DFT results

Crystal	System	Method	Remark	Minimum segregation energy over all sites, relative to a substitutional site in bulk IrAl (negative if bound) [eV]
Cu substituting for Ir at the Σ5 (310)[001] symmetric tilt grain boundary in CsCl-type IrAl	one solute atom per 0.85 nm²	PBEsol	not checked against measurements	-0.46